Relaxed structures from a DFT study of a Ge vacancy near the interface of GeO2 on Ge(001)

They can include metastable forms and reference structures, such as a clean host or a free molecule. Learned potentials proposed many of the starting structures, and made any amorphous part.

A periodic cell (Ge123H6O63, charge -2), relaxed in r2SCAN:
192
Lattice="11.3532 0 0 0 11.3532 0 0.4811 -0.3806 28.5721" pbc="T T T"
O 5.008 4.817 0.114
H 4.343 9.29 0.076
O 5.78 0.577 0.58
O 3.167 2.817 0.823
O 8.571 8.219 0.789
H 11.126 5.42 1.018
Ge 7.207 1.368 1.332
Ge 2.033 7.435 1.316
Ge 9.752 9.464 1.329
Ge 1.974 1.65 1.47
Ge 4.282 4.019 1.531
Ge 3.868 9.174 1.51
Ge 10.175 4.356 1.565
Ge 7.451 7.113 1.694
Ge 0.186 8.389 2.679
Ge 3.057 11.179 2.738
Ge 8.597 11.18 2.672
Ge 0.183 2.747 2.788
Ge 2.941 5.621 2.772
Ge 5.919 2.788 2.859
Ge 5.734 8.365 2.89
Ge 8.735 5.59 3.064
Ge 10.064 1.257 4.11
Ge 4.495 1.251 4.191
Ge 1.554 4.193 4.232
Ge 1.521 9.873 4.17
Ge 7.191 9.858 4.217
Ge 4.399 6.899 4.298
Ge 10.218 7.043 4.302
Ge 7.258 4.161 4.364
Ge 3.047 2.736 5.576
Ge 2.964 8.415 5.608
Ge 8.657 8.422 5.623
Ge 0.109 11.25 5.615
Ge 5.875 -0.074 5.709
Ge 8.719 2.676 5.652
Ge 0.184 5.564 5.729
Ge 5.805 5.548 5.763
Ge 1.581 1.323 6.98
Ge 4.412 9.818 7.032
Ge 7.231 1.389 7.139
Ge 4.469 4.039 7.142
Ge 10.039 4.185 7.1
Ge 7.336 6.929 7.104
Ge 1.602 7.001 7.096
Ge 10.063 9.838 7.062
Ge 3.014 -0.069 8.428
Ge 0.17 2.746 8.427
Ge 5.867 8.386 8.441
Ge 8.66 -0.077 8.493
Ge 3.034 5.541 8.48
Ge 11.459 8.374 8.488
Ge 6.143 3.033 8.728
Ge 8.363 5.226 8.684
Ge 4.494 1.4 9.745
Ge 9.965 6.866 9.764
Ge 1.589 9.832 9.792
Ge 10.044 1.414 9.873
Ge 1.579 4.137 9.896
Ge 4.545 6.89 9.88
Ge 7.241 9.828 9.899
Ge 8.502 3.04 11.117
Ge 5.769 -0.072 11.245
Ge 6.063 5.31 11.184
Ge 11.46 5.577 11.247
Ge 11.528 -0.097 11.26
Ge 3.056 2.706 11.271
Ge 8.664 8.347 11.265
Ge 3.046 8.411 11.251
Ge 7.22 1.452 12.508
Ge 1.583 6.994 12.598
Ge 10.117 9.8 12.631
Ge 1.637 1.264 12.68
Ge 4.459 4.168 12.691
Ge 10.068 4.15 12.695
Ge 7.207 6.919 12.668
Ge 4.4 9.845 12.728
Ge 8.637 -0.012 13.835
Ge 11.572 2.689 14.043
Ge 5.842 2.709 14.127
Ge 2.971 5.605 14.055
Ge 8.688 5.618 14.138
Ge 5.78 8.363 14.11
Ge 11.582 8.383 14.098
Ge 2.996 -0.118 14.253
Ge 10.07 1.258 15.335
Ge 7.314 9.872 15.263
Ge 1.624 4.121 15.46
Ge 7.26 4.17 15.534
Ge 10.176 6.971 15.547
Ge 4.519 1.263 15.643
Ge 4.271 7.022 15.592
Ge 1.553 9.773 15.697
Ge 9.16 8.959 16.541
Ge 10.888 10.778 16.696
Ge 8.951 2.893 16.757
Ge 3.329 3.043 16.903
Ge 11.356 5.271 16.869
Ge 5.639 5.454 16.861
Ge 6.034 11.123 16.876
O 10.118 4.084 17.325
Ge 2.942 8.389 17.262
O 4.484 4.26 17.529
H 6.916 0.599 17.81
H 0.597 5.635 18.213
O 6.389 6.418 18.177
O 8.4 8.841 18.164
O 10.823 0.165 18.335
O 8.487 2.147 18.317
O 2.511 2.484 18.388
Ge 4.706 9.712 18.355
O 2.11 7.438 18.605
O 3.962 11.075 19.232
O 10.681 7.508 19.347
O 6.747 3.883 19.549
O 5.5 8.737 19.633
Ge 6.361 7.219 19.729
Ge 9.194 8.415 19.653
O 1.113 9.749 19.716
Ge 8.26 3.005 19.805
Ge 0.965 8.009 19.806
Ge 11.076 10.801 19.893
Ge 2.617 2.959 20.057
O 9.634 4.005 20.189
O 3.853 4.165 20.307
O 7.961 7.477 20.442
O 1.14 3.762 20.506
O 9.709 9.865 20.504
Ge 5.521 4.404 20.705
Ge 3.98 0.216 20.888
O 5.661 6.13 20.932
O 11.492 0.743 20.956
O 2.881 1.554 21.061
O 8.051 1.897 21.144
O 5.609 0.682 21.33
Ge 10.959 3.89 21.316
O 1.248 7.583 21.483
O 3.509 10.219 21.883
Ge 6.582 1.905 22.097
O 10.884 5.423 22.107
O 5.896 3.518 22.173
Ge 11.238 1.092 22.647
O 10.679 2.742 22.597
O 5.7 8.412 22.588
Ge 0.43 6.729 22.785
O 10.065 -0.024 23.244
Ge 4.428 9.496 23.172
O 3.397 2.843 23.615
O 10.457 7.564 23.621
O 1.292 0.977 23.681
O 6.991 1.519 23.734
O 7.716 6.425 23.713
Ge 6.126 7.18 23.788
O 1.717 6.248 23.875
H 3.91 3.559 24.009
O 4.681 6.145 23.965
O 3.231 8.626 24.101
O 5.03 10.828 24.135
Ge 6.566 0.096 24.646
Ge 2.095 2.233 24.601
Ge 9.251 6.73 24.618
Ge 3.191 6.937 24.556
O 7.929 10.351 24.61
Ge 9.529 -0.285 24.897
O 0.975 3.537 24.886
O 10.05 5.249 25.105
O 6.041 8.235 25.196
O 10.479 9.778 25.561
H 9.502 0.974 25.739
O 2.8 1.52 26.03
Ge 11.236 4.31 25.998
O 8.745 7.636 26.04
O 6.426 0.673 26.289
O 3.094 6.699 26.282
O 1.69 10.207 26.465
Ge 7.102 8.008 26.558
O 10.374 3.011 26.805
O 0.477 7.727 26.869
Ge 11.529 9.441 26.893
Ge 2.658 0.151 27.096
O 0.871 5.109 27.206
O 6.403 6.6 27.3
Ge 1.748 6.635 27.447
O 4.205 10.753 27.424
O 6.932 9.468 27.503
Ge 5.941 10.938 27.564
O 8.123 4.359 27.662
Ge 9.354 3.228 28.24
O 10.807 9.9 28.418
O 1.79 0.64 28.525
O 8.589 1.654 28.515
Ge 6.953 5.406 28.476

A periodic cell (Ge123H6O63, charge -1, net moment 1 μB), relaxed in r2SCAN:
192
Lattice="11.3532 0 0 0 11.3532 0 0.4811 -0.3806 28.5721" pbc="T T T"
O 4.988 4.839 0.136
H 4.358 9.279 0.092
O 5.783 0.571 0.586
O 3.162 2.817 0.84
O 8.571 8.219 0.805
H 11.13 5.42 1.032
Ge 7.207 1.355 1.339
Ge 2.033 7.424 1.317
Ge 9.754 9.463 1.337
Ge 1.97 1.645 1.472
Ge 4.277 4.019 1.543
Ge 3.867 9.164 1.519
Ge 10.175 4.354 1.566
Ge 7.448 7.109 1.695
Ge 0.188 8.382 2.683
Ge 3.058 11.174 2.737
Ge 8.592 11.168 2.693
Ge 0.176 2.742 2.793
Ge 2.935 5.617 2.791
Ge 5.922 2.785 2.86
Ge 5.733 8.355 2.904
Ge 8.731 5.584 3.063
Ge 10.056 1.256 4.122
Ge 4.498 1.248 4.186
Ge 1.544 4.183 4.246
Ge 7.188 9.839 4.241
Ge 1.521 9.868 4.167
Ge 4.403 6.889 4.314
Ge 10.211 7.034 4.301
Ge 7.258 4.155 4.367
Ge 3.05 2.727 5.579
Ge 2.962 8.41 5.606
Ge 0.106 11.243 5.611
Ge 5.871 -0.07 5.718
Ge 8.704 2.674 5.672
Ge 0.168 5.562 5.739
Ge 8.659 8.393 5.65
Ge 5.805 5.524 5.78
Ge 1.585 1.312 6.968
Ge 4.411 9.815 7.024
Ge 10.043 4.158 7.123
Ge 7.311 6.902 7.146
Ge 1.596 6.997 7.086
Ge 10.059 9.833 7.058
Ge 7.229 1.386 7.165
Ge 4.462 4.031 7.162
Ge 2.998 -0.09 8.416
Ge 0.195 2.728 8.429
Ge 5.856 8.4 8.448
Ge 8.665 -0.091 8.495
Ge 3.017 5.544 8.474
Ge 11.476 8.389 8.472
Ge 6.073 2.973 8.783
Ge 8.465 5.283 8.758
Ge 4.451 1.356 9.762
Ge 10.023 6.916 9.804
Ge 1.588 9.83 9.796
Ge 10.1 1.359 9.853
Ge 1.582 4.136 9.898
Ge 4.484 6.944 9.858
Ge 7.243 9.828 9.902
Ge 8.603 2.988 11.05
Ge 5.971 5.404 11.143
Ge 5.771 -0.078 11.249
Ge 0.193 -0.113 11.269
Ge 3.042 2.698 11.275
Ge 11.491 5.588 11.261
Ge 3.033 8.433 11.259
Ge 8.674 8.367 11.275
Ge 7.225 1.478 12.466
Ge 7.216 6.923 12.647
Ge 1.597 7.007 12.612
Ge 10.126 9.808 12.644
Ge 1.635 1.26 12.689
Ge 4.459 4.162 12.67
Ge 10.078 4.163 12.675
Ge 4.401 9.851 12.731
Ge 8.639 0.014 13.819
Ge 11.566 2.691 14.039
Ge 5.861 2.726 14.106
Ge 2.986 5.611 14.053
Ge 8.682 5.612 14.121
Ge 5.784 8.361 14.101
Ge 11.588 8.389 14.104
Ge 3 -0.115 14.258
Ge 7.315 9.886 15.241
Ge 10.064 1.27 15.336
Ge 1.628 4.126 15.447
Ge 7.264 4.177 15.532
Ge 10.17 6.975 15.531
Ge 4.531 1.275 15.624
Ge 4.279 7.03 15.59
Ge 1.558 9.779 15.701
Ge 9.16 8.968 16.527
Ge 10.888 10.786 16.692
Ge 8.952 2.901 16.762
Ge 3.333 3.045 16.893
Ge 11.357 5.28 16.855
Ge 5.643 5.462 16.859
Ge 6.035 11.127 16.863
O 10.127 4.09 17.314
Ge 2.948 8.399 17.267
O 4.481 4.27 17.511
H 6.933 0.601 17.783
O 8.401 8.841 18.145
H 0.61 5.652 18.19
O 6.393 6.425 18.166
O 10.819 0.17 18.326
O 8.481 2.158 18.315
O 2.524 2.475 18.372
Ge 4.713 9.72 18.358
O 2.114 7.438 18.592
O 3.972 11.083 19.228
O 10.684 7.509 19.318
O 6.741 3.89 19.543
Ge 9.197 8.411 19.636
O 5.511 8.741 19.624
Ge 6.363 7.218 19.726
O 1.114 9.747 19.683
Ge 8.254 3.014 19.809
Ge 0.964 8.009 19.795
Ge 11.078 10.8 19.884
Ge 2.615 2.958 20.044
O 9.631 4.012 20.181
O 3.849 4.167 20.291
O 7.967 7.472 20.425
O 1.127 3.756 20.462
O 9.711 9.861 20.486
Ge 5.514 4.405 20.702
Ge 3.982 0.221 20.889
O 5.654 6.132 20.922
O 11.498 0.734 20.951
O 2.877 1.556 21.051
O 8.048 1.905 21.145
O 5.609 0.689 21.328
Ge 10.963 3.89 21.303
O 1.24 7.591 21.473
O 3.512 10.219 21.875
Ge 6.58 1.91 22.101
O 10.896 5.42 22.097
O 5.888 3.522 22.17
Ge 11.239 1.087 22.642
O 10.688 2.74 22.583
O 5.698 8.412 22.587
Ge 0.429 6.732 22.78
O 10.063 -0.025 23.241
Ge 4.428 9.499 23.17
O 3.392 2.84 23.615
O 10.453 7.561 23.617
O 1.291 0.971 23.679
O 6.989 1.524 23.737
O 7.713 6.426 23.715
Ge 6.123 7.182 23.791
O 1.715 6.254 23.873
H 3.908 3.551 24.014
O 4.677 6.149 23.97
O 3.229 8.632 24.099
O 5.029 10.83 24.134
Ge 6.565 0.098 24.647
Ge 2.092 2.226 24.601
Ge 9.248 6.73 24.618
Ge 3.187 6.944 24.554
O 7.929 10.355 24.619
Ge 9.531 -0.282 24.895
O 0.969 3.527 24.891
O 10.047 5.249 25.111
O 6.038 8.238 25.198
O 10.48 9.782 25.568
H 9.511 0.979 25.734
O 2.796 1.508 26.029
Ge 11.233 4.307 25.999
O 8.745 7.636 26.042
O 6.418 0.672 26.293
O 3.084 6.713 26.284
O 1.694 10.188 26.49
Ge 7.102 8.01 26.555
O 10.368 3.011 26.812
O 0.456 7.724 26.906
Ge 11.521 9.441 26.905
Ge 2.655 0.146 27.1
O 0.869 5.103 27.211
O 6.404 6.6 27.299
Ge 1.74 6.631 27.445
O 6.925 9.462 27.513
O 4.2 10.756 27.455
Ge 5.939 10.935 27.565
O 8.103 4.338 27.683
Ge 9.351 3.22 28.246
O 10.798 9.907 28.432
O 1.784 0.645 28.529
O 8.607 1.638 28.537
Ge 6.944 5.408 28.477

A periodic cell (Ge123H6O63), relaxed in r2SCAN:
192
Lattice="11.3532 0 0 0 11.3532 0 0.4811 -0.3806 28.5721" pbc="T T T"
H 4.379 9.27 0.105
O 4.985 4.851 0.151
O 5.791 0.568 0.592
O 8.573 8.224 0.82
O 3.164 2.82 0.854
H 11.143 5.424 1.045
Ge 7.211 1.349 1.343
Ge 2.038 7.419 1.314
Ge 9.758 9.467 1.341
Ge 1.971 1.643 1.471
Ge 3.872 9.158 1.525
Ge 4.28 4.022 1.551
Ge 10.184 4.355 1.566
Ge 7.448 7.111 1.697
Ge 0.195 8.382 2.683
Ge 3.062 11.173 2.737
Ge 8.594 11.165 2.709
Ge 0.18 2.742 2.8
Ge 2.939 5.619 2.802
Ge 5.928 2.783 2.861
Ge 5.737 8.353 2.918
Ge 8.734 5.584 3.06
Ge 10.057 1.26 4.131
Ge 4.505 1.248 4.185
Ge 1.525 9.869 4.165
Ge 1.55 4.181 4.256
Ge 4.412 6.885 4.326
Ge 10.211 7.033 4.298
Ge 7.193 9.833 4.262
Ge 7.263 4.156 4.365
Ge 3.06 2.719 5.588
Ge 2.965 8.411 5.604
Ge 0.107 11.241 5.608
Ge 5.87 -0.06 5.731
Ge 8.701 2.683 5.684
Ge 0.167 5.569 5.739
Ge 8.668 8.376 5.671
Ge 5.815 5.511 5.792
Ge 1.588 1.309 6.963
Ge 4.417 9.813 7.021
Ge 10.055 4.151 7.134
Ge 1.596 6.999 7.08
Ge 10.058 9.836 7.056
Ge 7.241 1.392 7.186
Ge 4.463 4.041 7.181
Ge 7.303 6.883 7.177
Ge 2.986 -0.107 8.405
Ge 0.21 2.721 8.431
Ge 8.668 -0.1 8.503
Ge 3.004 5.551 8.476
Ge 5.853 8.406 8.457
Ge 11.492 8.407 8.459
Ge 5.997 2.905 8.826
Ge 8.568 5.343 8.802
Ge 4.406 1.313 9.8
Ge 10.127 1.335 9.837
Ge 4.449 6.972 9.844
Ge 10.076 6.966 9.843
Ge 1.587 9.833 9.802
Ge 1.583 4.136 9.901
Ge 7.242 9.829 9.908
Ge 8.623 2.973 10.983
Ge 5.922 5.426 11.096
Ge 0.195 -0.118 11.275
Ge 5.77 -0.089 11.264
Ge 3.022 2.693 11.291
Ge 11.512 5.595 11.276
Ge 3.025 8.443 11.265
Ge 8.675 8.381 11.288
Ge 7.221 1.498 12.442
Ge 10.061 4.175 12.648
Ge 7.216 6.907 12.62
Ge 1.606 7.016 12.624
Ge 1.623 1.254 12.7
Ge 4.46 4.156 12.658
Ge 4.395 9.848 12.738
Ge 10.129 9.813 12.654
Ge 8.639 0.032 13.805
Ge 11.54 2.692 14.026
Ge 5.867 2.733 14.099
Ge 2.995 5.614 14.05
Ge 8.671 5.608 14.112
Ge 5.78 8.346 14.086
Ge 0.237 8.393 14.11
Ge 2.995 -0.115 14.264
Ge 7.312 9.886 15.214
Ge 10.05 1.277 15.337
Ge 1.621 4.126 15.427
Ge 7.261 4.18 15.534
Ge 10.165 6.976 15.519
Ge 4.534 1.276 15.614
Ge 4.28 7.032 15.591
Ge 1.557 9.782 15.707
Ge 9.156 8.974 16.515
Ge 10.884 10.791 16.689
Ge 8.946 2.905 16.768
Ge 11.356 5.283 16.845
Ge 6.034 11.118 16.846
Ge 3.323 3.04 16.884
Ge 5.637 5.462 16.859
O 10.13 4.091 17.299
Ge 2.949 8.407 17.272
O 4.467 4.27 17.489
H 6.952 0.591 17.745
O 8.394 8.839 18.126
H 0.62 5.657 18.172
O 6.38 6.431 18.159
O 10.812 0.173 18.317
O 8.471 2.163 18.314
O 2.514 2.474 18.358
Ge 4.72 9.724 18.364
O 2.11 7.44 18.58
O 3.983 11.09 19.221
O 10.683 7.513 19.288
O 6.747 3.901 19.543
Ge 9.194 8.408 19.619
O 5.518 8.743 19.621
Ge 6.36 7.213 19.726
O 1.11 9.749 19.662
Ge 8.254 3.018 19.814
Ge 0.958 8.011 19.787
Ge 11.074 10.801 19.878
Ge 2.612 2.956 20.036
O 9.642 4.005 20.166
O 3.856 4.155 20.267
O 7.97 7.463 20.409
O 1.131 3.763 20.451
O 9.706 9.858 20.468
Ge 5.514 4.403 20.703
Ge 3.984 0.224 20.887
O 11.488 0.734 20.945
O 5.644 6.133 20.918
O 2.866 1.55 21.037
O 8.048 1.911 21.148
O 5.609 0.7 21.32
Ge 10.967 3.89 21.298
O 1.228 7.598 21.464
O 3.519 10.216 21.864
Ge 6.58 1.913 22.106
O 10.894 5.423 22.086
O 5.886 3.524 22.172
Ge 11.233 1.084 22.639
O 10.697 2.742 22.579
O 5.7 8.408 22.586
Ge 0.424 6.733 22.775
O 10.055 -0.025 23.237
Ge 4.43 9.499 23.165
O 3.39 2.823 23.613
O 10.45 7.56 23.616
O 1.283 0.962 23.679
O 6.99 1.523 23.739
O 7.71 6.424 23.721
Ge 6.122 7.182 23.794
O 1.711 6.259 23.867
H 3.904 3.537 24.009
O 4.674 6.151 23.975
O 3.227 8.637 24.094
O 5.031 10.83 24.128
Ge 3.183 6.95 24.549
Ge 6.565 0.097 24.648
Ge 2.089 2.215 24.599
Ge 9.247 6.728 24.619
O 7.93 10.353 24.631
Ge 9.533 -0.281 24.895
O 0.975 3.523 24.897
O 10.049 5.249 25.116
O 6.036 8.24 25.2
O 10.491 9.788 25.57
H 9.517 0.981 25.733
O 2.791 1.49 26.027
Ge 11.236 4.305 25.998
O 8.748 7.637 26.044
O 6.412 0.671 26.295
O 3.072 6.729 26.282
O 1.707 10.158 26.523
Ge 7.104 8.013 26.552
O 10.37 3.011 26.817
O 11.786 7.719 26.945
Ge 11.516 9.44 26.915
Ge 2.656 0.136 27.105
O 0.87 5.098 27.217
O 6.407 6.602 27.301
Ge 1.734 6.629 27.44
O 6.922 9.457 27.523
O 4.201 10.758 27.486
Ge 5.941 10.933 27.568
O 8.102 4.332 27.701
Ge 9.357 3.218 28.249
O 10.787 9.918 28.439
O 1.783 0.65 28.532
Ge 6.943 5.413 28.477
O 8.624 1.633 28.554

A periodic cell (Ge123H6O63, charge -4), relaxed in r2SCAN:
192
Lattice="11.3532 0 0 0 11.3532 0 0.4811 -0.3806 28.5721" pbc="T T T"
O 5.027 4.804 0.11
H 4.334 9.314 0.087
O 5.777 0.609 0.575
O 3.181 2.826 0.827
O 8.563 8.221 0.776
H 11.121 5.423 1.009
Ge 7.215 1.389 1.342
Ge 9.749 9.458 1.341
Ge 2.036 7.445 1.35
Ge 1.986 1.664 1.487
Ge 4.294 4.03 1.547
Ge 3.868 9.184 1.526
Ge 10.184 4.364 1.592
Ge 7.456 7.123 1.721
Ge 0.169 8.38 2.711
Ge 8.605 11.194 2.665
Ge 0.194 2.749 2.809
Ge 2.96 5.629 2.8
Ge 3.054 11.187 2.758
Ge 5.937 2.812 2.883
Ge 5.731 8.373 2.91
Ge 8.742 5.602 3.091
Ge 10.055 1.272 4.128
Ge 4.502 1.27 4.2
Ge 1.515 9.874 4.186
Ge 7.211 9.864 4.215
Ge 1.547 4.214 4.256
Ge 4.419 6.898 4.338
Ge 7.273 4.176 4.409
Ge 10.211 7.042 4.363
Ge 3.041 2.743 5.578
Ge 2.952 8.409 5.618
Ge 0.1 11.251 5.623
Ge 8.798 2.754 5.697
Ge 8.6 8.398 5.663
Ge 5.874 11.272 5.696
Ge 0.131 5.506 5.791
Ge 5.9 5.63 5.826
Ge 1.575 1.335 6.983
Ge 4.408 9.82 7.031
Ge 7.299 1.358 7.08
Ge 4.452 4.117 7.092
Ge 1.563 6.997 7.096
Ge 10.063 9.807 7.061
Ge 9.899 4.318 7.322
Ge 7.504 6.843 7.319
Ge 2.981 -0.094 8.399
Ge 0.159 2.766 8.383
Ge 5.878 8.386 8.385
Ge 8.681 -0.097 8.491
Ge 5.968 2.831 8.547
Ge 3.014 5.568 8.481
Ge 11.384 8.299 8.523
Ge 7.613 4.532 9.524
Ge 9.714 6.634 9.539
Ge 4.431 1.338 9.796
Ge 1.555 9.795 9.779
Ge 10.14 1.342 9.866
Ge 1.562 4.135 9.882
Ge 4.476 6.994 9.871
Ge 7.23 9.816 9.882
Ge 8.672 2.878 11.115
Ge 11.405 5.61 11.148
Ge 0.195 -0.142 11.234
Ge 5.778 -0.095 11.247
Ge 5.938 5.496 11.168
Ge 8.69 8.306 11.172
Ge 3.005 8.429 11.222
Ge 3.035 2.725 11.268
Ge 7.231 1.438 12.489
Ge 1.546 6.98 12.555
Ge 7.212 6.977 12.647
Ge 10.099 9.774 12.593
Ge 1.627 1.253 12.667
Ge 4.46 4.186 12.661
Ge 10.119 4.15 12.662
Ge 4.38 9.835 12.72
Ge 8.63 -0.028 13.802
Ge 11.57 2.685 14.03
Ge 2.962 5.603 14.011
Ge 5.865 2.736 14.083
Ge 8.673 5.599 14.069
Ge 5.782 8.369 14.101
Ge 11.567 8.377 14.061
Ge 2.993 -0.119 14.228
Ge 7.323 9.871 15.25
Ge 10.069 1.235 15.312
Ge 1.634 4.119 15.434
Ge 7.278 4.172 15.516
Ge 10.161 6.95 15.496
Ge 4.528 1.274 15.595
Ge 4.265 7.012 15.567
Ge 1.552 9.757 15.673
Ge 9.166 8.935 16.516
Ge 8.971 2.884 16.734
Ge 10.889 10.753 16.672
Ge 6.037 -0.218 16.846
Ge 11.354 5.267 16.824
Ge 5.643 5.452 16.83
Ge 3.346 3.048 16.866
Ge 2.943 8.375 17.238
O 10.142 4.063 17.328
O 4.501 4.254 17.524
H 6.896 0.608 17.804
H 0.591 5.674 18.16
O 6.406 6.404 18.16
O 8.407 8.822 18.152
O 10.814 0.156 18.318
O 8.498 2.149 18.309
Ge 4.707 9.709 18.313
O 2.535 2.473 18.362
O 2.129 7.445 18.626
O 3.963 11.065 19.215
O 10.689 7.505 19.372
O 6.742 3.875 19.535
Ge 9.196 8.411 19.642
O 5.508 8.743 19.606
Ge 6.366 7.224 19.698
O 1.111 9.759 19.733
Ge 8.262 3.009 19.787
Ge 0.975 8.017 19.808
Ge 11.065 10.804 19.876
Ge 2.62 2.953 20.025
O 9.618 4.028 20.195
O 3.842 4.167 20.31
O 7.959 7.477 20.434
O 1.132 3.745 20.469
O 9.7 9.867 20.494
Ge 5.516 4.412 20.681
Ge 3.984 0.212 20.864
O 11.476 0.75 20.942
O 5.656 6.136 20.904
O 2.885 1.552 21.042
O 8.053 1.908 21.136
O 5.609 0.69 21.315
Ge 10.964 3.899 21.295
O 1.26 7.602 21.492
O 3.519 10.222 21.875
Ge 6.58 1.915 22.082
O 10.912 5.429 22.091
O 5.894 3.528 22.154
Ge 11.241 1.104 22.633
O 10.687 2.755 22.581
O 5.713 8.42 22.591
Ge 0.444 6.736 22.784
O 10.067 0 23.247
Ge 4.435 9.502 23.166
O 3.387 2.866 23.606
O 10.464 7.566 23.616
O 1.302 0.99 23.659
O 6.981 1.534 23.723
O 7.727 6.436 23.715
Ge 6.138 7.192 23.798
O 1.733 6.248 23.868
H 3.902 3.577 24.005
O 4.694 6.156 23.962
O 3.24 8.63 24.095
O 5.036 10.838 24.122
Ge 6.568 0.11 24.643
Ge 2.093 2.243 24.597
Ge 9.261 6.74 24.626
Ge 3.2 6.943 24.562
O 7.935 10.37 24.593
Ge 9.533 -0.27 24.9
O 0.96 3.533 24.884
O 10.06 5.255 25.093
O 6.056 8.244 25.204
O 10.483 9.793 25.555
H 9.499 0.987 25.744
O 2.809 1.529 26.016
Ge 11.238 4.319 26.009
O 8.754 7.652 26.039
O 6.432 0.686 26.283
O 3.111 6.698 26.281
O 1.683 10.243 26.447
Ge 7.111 8.015 26.577
O 10.373 3.025 26.812
O 0.509 7.737 26.803
Ge 11.54 9.446 26.888
Ge 2.664 0.167 27.1
O 0.885 5.125 27.193
O 6.416 6.606 27.309
O 4.216 10.759 27.381
Ge 1.762 6.656 27.461
O 6.951 9.493 27.492
Ge 5.947 10.956 27.569
O 8.148 4.396 27.665
Ge 9.359 3.248 28.263
O 10.824 9.882 28.414
O 1.806 0.659 28.526
O 8.568 1.682 28.5
Ge 6.963 5.414 28.504
